## chalcopyrite BeSnAs2 (space group I-42d), Be vacancy
hybrid DFT (HSE06) results
trap level E<sub>t</sub> − E<sub>v</sub> (-/2-): 0.53 eV
trap depth E<sub>c</sub> − E<sub>t</sub> (-/2-): 0.81 eV

## CaBi<sub>2</sub>HfO<sub>6</sub> (space group No. 146), Nb<sub>Hf</sub>
r2SCAN with HSE06 band edges results
trap level E<sub>t</sub> − E<sub>v</sub> (+/0): 3.10 eV
trap depth E<sub>c</sub> − E<sub>t</sub> (+/0): 1.19 eV
trap level E<sub>t</sub> − E<sub>v</sub> (-/3-): 3.44 eV
trap depth E<sub>c</sub> − E<sub>t</sub> (-/3-): 0.85 eV

## cubic perovskite SrTiO<sub>3</sub>, Ni<sub>Sr</sub>
r2SCAN with HSE06 band edges results
remark: The perfect crystal gains by a distortion that a defect or a carrier set off in another calculation, so it is probably unstable at 0 K, and these numbers are for the undistorted form; this method failed its lab check on such levels
trap level E<sub>t</sub> − E<sub>v</sub> (2+/+): 0.73 eV
trap depth E<sub>c</sub> − E<sub>t</sub> (0/-): 0.42 eV

## Y<sub>2</sub>(CN<sub>2</sub>)<sub>3</sub> (space group No. 167), Cu<sub>i</sub>
r2SCAN with HSE06 band edges results
remark: further charges may be stable
trap level E<sub>t</sub> − E<sub>v</sub> (2+/+): 0.34 eV